Calculated properties

| compound | symmetry | system | theory | remark | result |
|---|---|---|---|---|---|
| tetragonal SrC₂ | - | -3% biaxial strain in the (001) plane | LAK | - | E(ε) − E(0) 15.34 meV atom⁻¹; mean biaxial stress (tension positive) -4.331 GPa |
| KTaO3 | Pm-3m | -1.2% uniaxial strain along [001] | SevenNet-l3i5 (machine-learned potential) | - | E(ε) − E(0) 2.364 meV atom⁻¹; tension-positive uniaxial stress -4.890 GPa |
| Si | Ia-3 | -3% biaxial strain in the (001) plane | GAM | - | E(ε) − E(0) 22.64 meV atom⁻¹; mean biaxial stress (tension positive) -6.476 GPa |
| AsOF | Pna21 | +3% uniaxial strain along [001], other dimensions held | rVV10 | doubtful: it relaxed to a cell whose proportions differ from the given one's by over 8% | E(ε) − E(0) 1.034 meV atom⁻¹; tension-positive uniaxial stress 0.687 GPa |
| Ge3Si7 | Imm2 | +0.5% uniaxial strain along [010] | SevenNet-l3i5 (machine-learned potential) | - | E(ε) − E(0) 0.188 meV atom⁻¹; tension-positive uniaxial stress 0.566 GPa |
| double perovskite MgLa₂GeO₆ | - | +3% uniaxial strain along [11-20] | DFT-PBEsol | - | E(ε) − E(0) 7.275 meV atom⁻¹; tension-positive uniaxial stress 6.729 GPa |
| SnGe₅N₈ | F4̄3m, no. 216 | +0.8% biaxial strain in the (001) plane | DFT-PBEsol | - | E(ε) − E(0) 1.352 meV atom⁻¹; mean biaxial stress (tension positive) 2.546 GPa |
| AgAlS2 | P3m1 | +1.12% shear strain between [0001] and [11-20] | DFT-PBEsol | - | E(ε) − E(0) 0.168 meV atom⁻¹; shear stress 0.270 GPa |
| CaAgSeCl | R3̄m, no. 166 | +3% biaxial strain in the (0001) plane | DFT (LDA) | - | E(ε) − E(0) 6.497 meV atom⁻¹; mean biaxial stress (tension positive) 1.453 GPa |
| NaHS | I4/m, no. 87 | +2.4% biaxial strain in the (001) plane | DFT-PBEsol | - | E(ε) − E(0) 2.901 meV atom⁻¹; mean biaxial stress (tension positive) 1.079 GPa |
| NaH₂N | P4̄2₁m, no. 113 | -1% biaxial strain in the (001) plane | rVV10 | - | E(ε) − E(0) 0.349 meV atom⁻¹; mean biaxial stress (tension positive) -0.576 GPa |
| Cd₃ZnSe₃Te | Cm, no. 8 | +1.5% uniaxial strain along [100] | Stillinger-Weber (force field) | - | E(ε) − E(0) 1.424 meV atom⁻¹; tension-positive uniaxial stress 1.105 GPa |